{"formula": "PbGeS2", "sg": "#26", "case": "-1.5% uniaxial deformation along [100]", "xc": "HSE06@PBE", "computed E_gap [eV]": 1.43}
{"formula": "Cs2LaTa2O8", "sg": "#123", "xc": "DFT-r2SCAN", "computed E_gap [eV]": 0.00}